Q: What does r2SCAN meta-GGA give for UTi4N4 (#87)?
A: The mass density is 7.68 g cm⁻³, the energy relative to competing phases is 49 meV atom⁻¹, the E_coh per atom is 6.50 eV per atom and the DOS(EF) is 0.39 per eV per atom.

Task: estimate the optB86b-vdW result for CaPbTe2 (#123).
Answer: mass density 6.28 g cm⁻³ and energy relative to competing phases 10 meV atom⁻¹

Task: estimate the r2SCAN meta-GGA result for CsYMo2O8 (P2/c).
Answer: mass density 4.63 g cm⁻³, energy relative to competing phases -44 meV atom⁻¹ and E_coh per atom 5.88 eV per atom

Q: What does r2SCAN meta-GGA give for RhSn11O24 (#47)?
A: The mass density is 6.91 g cm⁻³, the energy relative to competing phases is 20 meV atom⁻¹ and the E_coh per atom is 4.81 eV per atom.

Q: What does r2SCAN meta-GGA give for Co2Ir (P63/mmc)?
A: The mass density is 13.99 g cm⁻³, the energy relative to competing phases is 41 meV atom⁻¹, the E_coh per atom is 5.48 eV per atom and the DOS(EF) is 0.79 per eV per atom.

Q: What does r2SCAN+U give for Mg2MnNb2O8 (#15)?
A: The mass density is 4.68 g cm⁻³ and the energy relative to competing phases is 4 meV atom⁻¹.

Task: estimate the r2SCAN meta-GGA result for Ag5Sn2 (#12).
Answer: mass density 9.24 g cm⁻³, E_coh per atom 2.90 eV per atom and DOS(EF) 0.292 per eV per atom

Q: What does r2SCAN meta-GGA give for Er2FeCo2 (#64)?
A: The mass density is 9.74 g cm⁻³, the energy relative to competing phases is 54 meV atom⁻¹ and the DOS(EF) is 0.70 per eV per atom.

Task: estimate the r2SCAN+rVV10 result for Ga2SiTe (#122).
Answer: mass density 4.81 g cm⁻³, energy relative to competing phases 28 meV atom⁻¹ and E_coh per atom 3.53 eV per atom

Q: What does r2SCANh give for Zn16Al16O15N16S (#8)?
A: The mass density is 4.59 g cm⁻³ and the energy relative to competing phases is 37 meV atom⁻¹.

Q: What does r2SCAN meta-GGA give for CdTiNb2O8 (#3)?
A: The mass density is 5.58 g cm⁻³, the energy relative to competing phases is 38 meV atom⁻¹ and the E_coh per atom is 6.19 eV per atom.

Task: estimate the r2SCAN meta-GGA result for BaThO3 (#62).
Answer: mass density 7.58 g cm⁻³, energy relative to competing phases 10 meV atom⁻¹ and E_coh per atom 6.93 eV per atom
In experiments on BaThO3 (cubic perovskite, Pm-3m), the density is 7.63 g/cm³ (theoretical density).